First-principles data

| Crystal | Space group | measured | Functional | E_f [eV atom⁻¹] |
|---|---|---|---|---|
| NdIrIn2 | Cmcm | - | r2SCAN+rVV10 | -0.66 |
| Fe5Ga3 | Cmmm | - | DFT (r2SCAN) | -0.09 |
| CsLi2Cl3 | Pbcn | - | DFT (r2SCAN) | -2.15 |
| CaZnBi2 | P4/nmm | - | DFT (r2SCAN) | -0.46 |
| Ca2Pt8Si | Amm2 | - | DFT (r2SCAN) | -0.78 |
| rubidium tribromoplumbate | Cmcm | - | r2SCAN+rVV10 | -1.45 |
| strontium diiodide | Pbca | formation enthalpy = -136 kcal/mol (298 K) | DFT (r2SCAN) | -1.95 |
| Mg2Ir5B2As | P4/mbm | - | DFT (r2SCAN) | -0.46 |
| Mg8Ga16Si7CAs32 | I-42m | - | r2SCANh | -0.39 |
| KPt2S3 | R-3m | - | r2SCAN+rVV10 | -0.78 |
| ThMn2Si2 | I4/mmm | - | DFT (r2SCAN) | -0.64 |
| Sr2CuZn2 | C2/m | - | r2SCAN+rVV10 | -0.14 |
| Zr7Ge(P2O7)8 | P-1 | - | PBE0 | -2.70 |
| LaNdTe3 | Pnma | - | r2SCAN+rVV10 | -1.82 |
| Ru4Al3B2 | P4/mmm | - | DFT (r2SCAN) | -0.64 |
| ordered Mg0.5Hg0.4375Zn0.0625O | C2/m | - | B3LYP | -1.67 |